{"compound": "the reaction Pt(CH3)2(CO)2* → Pt(CH3)(CO)2* + CH3* on Si-terminated PtSi(011) (axes b < a < c) precovered with 5.7 I per nm²", "system": "1.58 nm² cell", "method": "optB88-vdW//rev-vdW-DF2", "remark": "the same calculation in rev-vdW-DF2 missed its lab check on clean surfaces' barriers; the surface itself rearranges; the layer rearranges into a higher form than its reference, and a lower one may exist; it binds differently on the clean surface", "change in transition-state energy from the clean surface, with both energies relative to the gas [eV]": 2.29}
{"compound": "bond-breaking step (CH₃)₂NNH₂* → CH₃N(CH₂)NH₂* + hydrogen adatom on molybdenum (110) with a preadsorbed NH density of 10.7 nm⁻²", "system": "1.12 nm² surface supercell", "method": "RPBE//rev-vdW-DF2", "remark": "it binds differently on the clean surface", "change in transition-state energy from the clean surface, with both energies relative to the gas [eV]": 1.78}
{"compound": "reaction Ru(tmm)(CO)3* → Ru(tmm)(CO)2* + CO* on Ru(0001) precovered with 7.5 CO per nm²", "system": "1.59 nm² cell, tmm: trimethylenemethane", "method": "rev-vdW-DF2", "remark": "this method missed its lab check on clean surfaces' barriers; an earlier saddle may be higher; the clean surface's value is doubtful", "change in transition-state energy from the clean surface, with both energies relative to the gas [eV]": 0.49}
{"compound": "reaction TiI4* → TiI3* + I* on Al-terminated γ-TiAl(110) precovered with 8.8 CH3 per nm²", "system": "1.37 nm² surface supercell", "method": "rev-vdW-DF2", "remark": "this method missed its lab check on clean surfaces' barriers; the layer has a lower arrangement that the search missed; the surface itself rearranges; counts from the reactant's rearranged layer; the search may have missed a lower arrangement of the layer; may include a further rebuilding of the surface; the layer is metastable; it binds differently on the clean surface; DFT didn't follow the whole path; the clean surface's value is doubtful", "change in transition-state energy from the clean surface, with both energies relative to the gas [eV]": 0.62}
{"compound": "the reaction WOF4* → WF4* + O* on Si-terminated tetragonal WSi2(112) precovered with 14.5 Si per nm²", "system": "1.24 nm² cell", "method": "r²SCAN+rVV10//rev-vdW-DF2", "remark": "the same calculation in rev-vdW-DF2 missed its lab check on clean surfaces' barriers; the search may have missed a lower arrangement of the layer; only an estimate, as no saddle converged; the clean surface's value is doubtful", "change in transition-state energy from the clean surface, with both energies relative to the gas [eV]": -1.17}
{"compound": "the reaction SiH3Cl* → SiH3* + Cl* on Co/Si-terminated CoSi(100) precovered with 1.9 (EtCp) per nm²", "system": "1.56 nm² cell", "method": "rev-vdW-DF2", "remark": "this method missed its lab check on clean surfaces' barriers; the clean surface's value is doubtful; the clean surface's cell may differ in width", "change in transition-state energy from the clean surface, with both energies relative to the gas [eV]": -0.11}
{"compound": "the reaction Sc(acac)3* → Sc(CH3C(O)CHC(CH2)O)(acac)2* + H* on Al/Sc-terminated Al3Sc(111) precovered with 15.3 Al per nm²", "system": "2.03 nm² cell, acac: acetylacetonate", "method": "optB88-vdW//rev-vdW-DF2", "remark": "the same calculation in rev-vdW-DF2 missed its lab check on clean surfaces' barriers; the surface itself rearranges; the layer rearranges into a higher form than its reference, and a lower one may exist; it binds differently on the clean surface", "change in transition-state energy from the clean surface, with both energies relative to the gas [eV]": 1.01}
{"compound": "the reaction Ti(N(CH3)2)2Cl2* → Ti(N(CH3)2)Cl2* + N(CH3)2* on Si-terminated C54-TiSi2(111) precovered with 8.8 Si per nm²", "system": "1.36 nm² cell", "method": "r²SCAN+rVV10//rev-vdW-DF2", "remark": "the same calculation in rev-vdW-DF2 missed its lab check on clean surfaces' barriers; DFT didn't follow the whole path; it binds differently on the clean surface", "change in transition-state energy from the clean surface, with both energies relative to the gas [eV]": 0.75}